Simulation summary

hcp Co in P63/mmc was studied in MACE-MPA-0 (machine-learned potential), where its bulk modulus K equals 201 GPa. Experimentally, it has a bulk modulus of 191 GPa (298 K).
Within DFT-LDA, CuIn4GaS8 in No. 216 is found to have a bulk modulus K of 85 GPa.
ScTi3N4 in Pm-3m was studied in GGA-PBEsol, where its bulk modulus K equals 275 GPa.
Cd2SnO4 in Fd-3m was studied in MACE-MPA-0 (machine-learned potential), where its bulk modulus K equals 113 GPa.
SnPbGe2 in No. 25 was studied in MACE-MPA-0 (machine-learned potential), where its bulk modulus K equals 37 GPa.
ordered Sc0.25In0.25Al0.5N in No. 10 was studied in GGA-PBEsol, where its bulk modulus K equals 223 GPa.
Within MACE-MPA-0 (machine-learned potential), In2PN in No. 115 is found to have a bulk modulus K of 77 GPa.
Within GGA-PBEsol, HfTi2N2O in No. 107 is found to have a bulk modulus K of 260 GPa.